According to r2SCAN+rVV10, amorphous Al68Mg32 oxide (remark: a learned potential made the glass; this method failed its lab check; its conductivities tend to be low) has an AF thermal conductivity at 600 K of 1.82 W/m-K. At the r2SCAN+rVV10 level, amorphous HfOxNy (N/(N+O) = 0.31) (remark: a learned potential made the glass) shows a Cahill-Watson-Pohl minimum thermal conductivity at T = 300 K of 0.91 W/m-K, a Cahill–Pohl κ_min(T → ∞) of 1.0 W/m-K, a speed of sound (longitudinal) of 4.78 km/s and a transverse sound velocity of 2.50 km/s.